DFT results

DFT-r2SCAN run on ordered Co4Sn0.5Ge0.5 in C2/m finished: mean Co-site bond distance (CN = 11) = 2.562 Å